Computed values

| compound | system | functional | remark | result |
|---|---|---|---|---|
| amorphous Ga-Zn oxide (Ga:Zn = 1:1) | Zn atom (bonded to 4 O; 3.53 Å from the defect) at interstitial H (charge +1; as a hydroxyl; nearest metals Ga at 2.4 Å, Ga at 2.5 Å, Ga at 2.6 Å, Zn at 2.9 Å and Zn at 3.1 Å) | DFT (r2SCAN) | such values missed their lab check; a learned potential made the glass; includes a lasting rearrangement of the glass | ⁶⁷Zn quadrupolar coupling constant C_Q 22.5 MHz; asymmetry parameter of the nuclear quadrupole interaction 0.23 |
| amorphous In-Zn-O with In:Zn = 1:1 | Zn atom (bonded to 4 O; 3.49 Å from the defect) at an O vacancy (charge +2; the missing O was bonded to 2 In and 2 Zn; nearest metals Zn at 2.4 Å, In at 2.5 Å, Zn at 2.7 Å, In at 2.8 Å and Zn at 2.9 Å) | HSE06 on r²SCAN geometries | such values missed their lab check; a learned potential made the glass; the sign means little, as η is near 1 | ⁶⁷Zn quadrupolar coupling constant C_Q -16.1 MHz |
| amorphous In-Zn-O with In:Zn = 1:2 | Zn atom (neighbours O at 1.95, 1.98 and 1.99 Å; H at 1.67 Å; nearest metal Zn at 3.00 Å; 1.67 Å from the defect) at an O vacancy holding one H (charge +1; as H on metal; the missing O was bonded to 1 In and 3 Zn; nearest metals Zn at 1.9 Å, Zn at 2.0 Å, In at 2.3 Å, Zn at 2.6 Å and Zn at 3.4 Å) | LAK on r²SCAN geometries | such values missed their lab check; a learned potential made the glass | ⁶⁷Zn quadrupolar coupling constant C_Q -7.7 MHz; asymmetry parameter of the nuclear quadrupole interaction 0.43 |
| amorphous In-Ga-Zn oxide (In:Ga:Zn = 5:1:6) | Zn atom (bonded to 4 O; 3.57 Å from the defect) at interstitial H (charge -1; as H on metal; nearest metals Zn at 1.7 Å, Zn at 1.8 Å, Zn at 2.9 Å, Zn at 2.9 Å and In at 3.1 Å) | DFT (r2SCAN) | such values missed their lab check; a learned potential made the glass; usually not the lowest form at this charge | ⁶⁷Zn quadrupolar coupling constant C_Q 27.8 MHz; asymmetry parameter of the nuclear quadrupole interaction 0.63 |
| amorphous In-Ga-Zn-O (In:Ga:Zn = 1:1:4) | Zn atom (bonded to 4 O; 3.97 Å from the defect) at an O vacancy (charge 0; the missing O was bonded to 1 In and 2 Zn; nearest metals Zn at 1.6 Å, Zn at 1.7 Å, In at 1.8 Å, Zn at 2.8 Å and In at 3.0 Å) | HSE06 on r²SCAN geometries | such values missed their lab check; a learned potential made the glass; the sign means little, as η is near 1 | ⁶⁷Zn quadrupolar coupling constant C_Q -12.9 MHz |
| amorphous In-Ga-Zn-O (In:Ga:Zn = 5:1:3) | Zn atom (bonded to 4 O; 3.67 Å from the defect) at an O vacancy holding two H (charge +2; as one H on metal and a hydroxyl; the missing O was bonded to 2 In, 1 Ga and 1 Zn; nearest metals In at 2.2 Å, Zn at 2.2 Å, In at 2.3 Å, Ga at 2.3 Å and In at 3.4 Å) | HSE06 on r²SCAN geometries | such values missed their lab check; a learned potential made the glass | ⁶⁷Zn quadrupolar coupling constant C_Q -29.4 MHz |
| amorphous In-Zn-O with In:Zn = 1:5 | Zn atom (bonded to 4 O; 3.45 Å from the defect) at an O vacancy (charge +2; the missing O was bonded to 4 Zn; nearest metals Zn at 2.2 Å, Zn at 2.2 Å, Zn at 2.3 Å, Zn at 2.6 Å and In at 2.9 Å) | LAK on r²SCAN geometries | such values missed their lab check; a learned potential made the glass | ⁶⁷Zn quadrupolar coupling constant C_Q 11.9 MHz |
| amorphous In-Ga-Zn oxide (In:Ga:Zn = 2:1:3) | Zn atom (bonded to 4 O at 1.92 to 2.04 Å), defect-free, quenched sample 6 | HSE06 on r²SCAN geometries | such values missed their lab check; a learned potential made the glass | ⁶⁷Zn quadrupolar coupling constant C_Q -17.6 MHz |
| amorphous Ga-Zn oxide (Ga:Zn = 1:2) | Zn atom (neighbours O at 1.87, 1.88 and 1.99 Å; nearest metal Zn at 2.84 Å; 2.83 Å from the defect) at an O vacancy (charge +2; the missing O was bonded to 2 Ga and 1 Zn; nearest metals Zn at 2.8 Å, Ga at 2.9 Å, Ga at 3.0 Å, Zn at 3.0 Å and Ga at 3.3 Å) | LAK on r²SCAN geometries | such values missed their lab check; a learned potential made the glass; includes a lasting rearrangement of the glass | ⁶⁷Zn quadrupolar coupling constant C_Q 53.0 MHz; asymmetry parameter of the nuclear quadrupole interaction 0.49 |
| amorphous Ga-Zn-O with Ga:Zn = 1:5 | Zn atom (bonded to 4 O; 3.14 Å from the defect) at interstitial H (charge +1; as a hydroxyl; nearest metals Zn at 2.3 Å, Zn at 2.4 Å, Zn at 2.4 Å, Ga at 2.6 Å and Zn at 3.1 Å) | HSE06 on r²SCAN geometries | such values missed their lab check; a learned potential made the glass; includes a lasting rearrangement of the glass; the sign means little, as η is near 1 | ⁶⁷Zn quadrupolar coupling constant C_Q -18.2 MHz |
| amorphous In-Zn-O with In:Zn = 2:1 | Zn atom (neighbours O at 1.94, 1.94, 1.97 and 1.99 Å; nearest metal Zn at 2.94 Å; 3.94 Å from the defect) at an O vacancy (charge +2; the missing O was bonded to 4 In; nearest metals In at 2.4 Å, In at 2.4 Å, In at 2.7 Å, In at 2.9 Å and Zn at 3.6 Å) | DFT (r2SCAN) | such values missed their lab check; a learned potential made the glass | ⁶⁷Zn quadrupolar coupling constant C_Q 21.7 MHz; asymmetry parameter of the nuclear quadrupole interaction 0.57 |
| amorphous In-Ga-Zn-O (In:Ga:Zn = 1:3:6) | Zn atom (bonded to 3 O at 1.84 to 1.90 Å), defect-free, quenched sample 7 | HSE06 on r²SCAN geometries | such values missed their lab check; a learned potential made the glass | ⁶⁷Zn quadrupolar coupling constant C_Q 60.4 MHz |